Calculated properties

| Crystal | Symmetry | Functional | Result |
|---|---|---|---|
| VIrCuGa | F-43m, No. 216 | r²SCAN | 4s-projected electron count per Ga site in the occupied bands 1.2; gallium 4s band centre (filled states only, valence band top at zero) -7.99 eV; 4p-projected electron count per Ga site in the occupied bands 2.7; gallium 4p band centre (filled states only, valence band top at zero) -4.16 eV |
| LaY2ScAs4 | P2/m | r2SCAN+rVV10 | 4s-projected electron count per As site in the occupied bands 1.5; occupied As 4s band center relative to the Fermi level -10.17 eV; 4p-projected electron count per As site in the occupied bands 4.0; occupied As 4p band center relative to the Fermi level -2.16 eV |
| RhPtAg | P4/nmm | r²SCAN | 4d-projected electron count per Rh site in the occupied bands 8.1; occupied Rh 4d band center relative to the Fermi level -3.03 eV; 5d-projected electron count per Pt site in the occupied bands 9.0; occupied Pt 5d band center relative to the Fermi level -3.20 eV; 4d-projected electron count per Ag site in the occupied bands 9.9; occupied Ag 4d band center relative to the Fermi level -4.57 eV |
| LuPu₂O₆ | Immm, No. 71 | r2SCAN+U | 5f-projected electron count per Pu site in the occupied bands 4.7; occupied Pu 5f band center relative to the Fermi level -1.94 eV; 2p-projected electron count per O site in the occupied bands 4.7; occupied O 2p band center relative to the Fermi level -3.12 eV |
| Ce3Pd20Ge6 | Fm-3m | r²SCAN | 5d-projected electron count per Ce site in the occupied bands 2.0; occupied Ce 5d band center relative to the Fermi level -3.04 eV; 4f-projected electron count per Ce site in the occupied bands 1.2; occupied Ce 4f band center relative to the Fermi level -0.52 eV; 4d-projected electron count per Pd site in the occupied bands 9.3; occupied Pd 4d band center relative to the Fermi level -3.12 eV |
| SrCuF₆ | R-3m, No. 166 | r²SCAN | 3d-projected electron count per Cu site in the occupied bands 8.6; occupied Cu 3d band center relative to the Fermi level -4.37 eV; 2p-projected electron count per F site in the occupied bands 5.6; occupied F 2p band center relative to the Fermi level -2.31 eV |
| In₆Sn₂Bi | C2/c, No. 15 | r²SCAN | 5p-projected electron count per Sn site in the occupied bands 2.4; occupied Sn 5p band center relative to the Fermi level -2.77 eV; 6s-projected electron count per Bi site in the occupied bands 1.7; occupied Bi 6s band center relative to the Fermi level -10.75 eV; 6p-projected electron count per Bi site in the occupied bands 3.1; occupied Bi 6p band center relative to the Fermi level -2.65 eV |
| La2TiIr4Ga3 | P-4m2 | r²SCAN | 5d-projected electron count per Ir site in the occupied bands 8.0; occupied Ir 5d band center relative to the Fermi level -2.75 eV; 4s-projected electron count per Ga site in the occupied bands 1.2; occupied Ga 4s band center relative to the Fermi level -7.19 eV; 4p-projected electron count per Ga site in the occupied bands 2.2; occupied Ga 4p band center relative to the Fermi level -3.28 eV |
| CsGe₂Cl₅ | I4/mcm, No. 140 | r2SCAN+rVV10 | 5p-projected electron count per Cs site in the occupied bands 6.0; cesium 5p band centre (filled states only, valence band top at zero) -6.36 eV; 4s-projected electron count per Ge site in the occupied bands 1.9; germanium 4s band centre (filled states only, valence band top at zero) -5.20 eV; 4p-projected electron count per Ge site in the occupied bands 1.6; 3p-projected electron count per Cl site in the occupied bands 5.4 |
| Rb₂GaPuCl₆ | P2₁/c, No. 14 | r2SCAN+U | 5f-projected electron count per Pu site in the occupied bands 5.2; plutonium 5f band centre (filled states only, valence band top at zero) -0.54 eV; 3p-projected electron count per Cl site in the occupied bands 5.5; chlorine 3p band centre (filled states only, valence band top at zero) -2.70 eV |
| Pd₆Ag₅As | Immm, No. 71 | r²SCAN | 4d-projected electron count per Pd site in the occupied bands 9.4; occupied Pd 4d band center relative to the Fermi level -2.55 eV; 4d-projected electron count per Ag site in the occupied bands 9.8; occupied Ag 4d band center relative to the Fermi level -4.34 eV; 4s-projected electron count per As site in the occupied bands 1.6; occupied As 4s band center relative to the Fermi level -12.10 eV |
| La₂Co₂PdP₄ | P-4m2, No. 115 | r²SCAN | 5d-projected electron count per La site in the occupied bands 2.2; 4f-projected electron count per La site in the occupied bands 0.2; occupied La 4f band center relative to the Fermi level -1.95 eV; 3d-projected electron count per Co site in the occupied bands 7.9; occupied Co 3d band center relative to the Fermi level -2.00 eV; 4d-projected electron count per Pd site in the occupied bands 9.2 |
| Ag₂SbSe₃ | Cmc2₁, No. 36 | r2SCAN+rVV10 | 4d-projected electron count per Ag site in the occupied bands 9.8; occupied Ag 4d band center relative to the Fermi level -3.64 eV; 5s-projected electron count per Sb site in the occupied bands 1.8; occupied Sb 5s band center relative to the Fermi level -9.08 eV; 5p-projected electron count per Sb site in the occupied bands 2.6; 4p-projected electron count per Se site in the occupied bands 4.6 |
| Nb₁₂MoSn₃ | Pmmm, No. 47 | r²SCAN | 5p-projected electron count per Sn site in the occupied bands 2.8; occupied Sn 5p band center relative to the Fermi level -3.26 eV |
| Ba5InTe6 | C2/m | r2SCAN+rVV10 | 5p-projected electron count per Ba site in the occupied bands 6.0; barium 5p band centre (filled states only, valence band top at zero) -13.21 eV; 5s-projected electron count per In site in the occupied bands 1.5; indium 5s band centre (filled states only, valence band top at zero) -3.93 eV; 5p-projected electron count per In site in the occupied bands 1.4; 5s-projected electron count per Te site in the occupied bands 1.8 |
| Cs₆Cr₂O₇ | P2₁/c, No. 14 | r2SCAN+U | 5p-projected electron count per Cs site in the occupied bands 5.9; cesium 5p band centre (filled states only, valence band top at zero) -9.37 eV; 3d-projected electron count per Cr site in the occupied bands 4.0; chromium 3d band centre (filled states only, valence band top at zero) -3.51 eV; 2p-projected electron count per O site in the occupied bands 5.1; oxygen 2p band centre (filled states only, valence band top at zero) -3.30 eV |